First-principles data

Within r²SCAN+U, orthorhombic yttrium tungstate is found to have a density of 4.26 g/cm³ and an energy above competing phases of 20 meV/atom. Measurements on it find a density of 4.4 g/cm³.